{"formula": "Hg11Ga4P4Cl16", "sg": "C2/m", "xc": "HSE06", "theoretical bandgap energy [eV]": 2.7}